DFT results

r²SCAN gives rhombohedral bismuth titanate (Bi₄Ti₃O₁₂) in R3̄ a bulk modulus of 154 GPa.
PBEsol gives rhombohedral LiMg₄Pd₄GeSb₃ in R3m a bulk modulus of 88 GPa.
r²SCAN gives tetragonal Ag₂MgSiO₄ in I4̄ a bulk modulus of 112 GPa.
r²SCAN predicts that tetragonal KSr₃Ta₄O₁₂ in P4/mmm has a bulk modulus of 204 GPa.
r²SCAN gives hexagonal ThIrSb in P6₃mc a bulk modulus of 116 GPa.
r²SCAN predicts that Be4HfN4 in I4/m has a bulk modulus of 238 GPa.
r²SCAN predicts that tetragonal ordered Ba₀.₅Sr₀.₅F₂ in I4₁/amd has a bulk modulus of 67 GPa.
PBEsol gives tetragonal Ti₂N₂F in I4/mmm a bulk modulus of 223 GPa.
r²SCAN predicts that tetragonal KNbO₂F in P4/mmm has a bulk modulus of 144 GPa.
r2SCAN+D4 gives hexagonal ordered WSe₀.₅S₁.₅ in P6₃/mmc a bulk modulus of 55 GPa.
r2SCAN+rVV10 predicts that rhombohedral La₂Ge₂Te in R3̄m has a bulk modulus of 63 GPa.
r²SCAN gives rhombohedral ScTa₂N₃ in R3̄m a bulk modulus of 315 GPa.
r²SCAN predicts that cubic V₂ReTc in Fm3̄m has a bulk modulus of 287 GPa.
r²SCAN predicts that cubic ThGe in Fm3̄m has a bulk modulus of 91 GPa.
r2SCAN+rVV10 gives emplectite (BiCuS₂) a bulk modulus of 61 GPa.
r²SCAN predicts that cubic TaIrGe in F4̄3m has a bulk modulus of 216 GPa.